Simulation summary

| crystal | symmetry | system | theory | remark | result |
|---|---|---|---|---|---|
| hexagonal La2O3 | P-3m1 | vacancy of La, net spin 1 μB at charge 0 and 0 μB at charge -1, in a metastable form at charge -1 | DD-r2SCAN | the same atoms are lower as another defect; such values missed their lab check | vertical emission energy for radiative capture of an electron by the defect in charge state 0 2.89 eV |
| freestanding (011)-oriented monoclinic HfO2 (P21/c) thin film with a thickness of 8 cation layers | - | both surfaces substituted, each with 1 × (3 O → 2 N) per 37 Å² | r2SCAN on r2SCAN+rVV10 geometries | not checked against measurements | surface energy σ (mean of both faces, relative to the crystal and free NH3 and H2O at 0 K) 3.94 J/m2; energy with respect to the bulk monoclinic (P21/c) phase and isolated NH3 and H2O molecules at 0 K 1146.0 meV per cation; formation energy from the clean slab per 2 N substituted for 3 O (NH3 consumed, H2O released, negative if exothermic) 5.092 eV; unsigned vacuum potential jump ΔV_vac between opposite faces 0.00 eV |